HfZrO4 (Pmmn), (100) surface, 3.6 Å film; DFT-r2SCAN; computed direct band gap 4.220 eV
PbGe2C (P-6m2), (11-20) surface, 5.9 Å film; PET-MAD-S 1.6 (machine-learned potential); surface energy σ 0.7 J/m^2
Al₂Ga₃InN₆ (P3m1), substitutional C on the N site (CN) (next to 1 Ga and 3 In), 16.7% C; HSEsol (remark: doubtful); net spin magnetic moment per cell 0.120 μB; largest local magnetic moment (spin contribution) 0.068 μB
Al₂N₅Sc₃(010) surface (Immm), 8.8 Å film; WC (remark: doubtful: it includes the strain energy of another functional's geometry); surface energy σ 1.3 J/m^2
alpha-AgCuO₄P, neutral Ag on the P site (AgP), 28-atom cell, from the pure elements; DFT-PBEsol (remark: doubtful: the cell isn't fully relaxed); ΔEf 8.8 eV
rocksalt OZn(001) surface, 4.3 Å film; DFT-PBE; ionization energy 5.2 eV [expt.: OZn (P63mc): ionisation energy 7.82 eV (photoemission threshold)]
Al₄Cd (R3̄m); SevenNet-0 (machine-learned potential); lowest zone-center optical phonon frequency (negative if imaginary) 26.35 cm-1
As₂Ga₃N (P3m1), substitutional Ge on the As site (GeAs) (site 1 of 2), 1 in 8; PET-OMat-S (machine-learned potential); energy of substitution 1.0 eV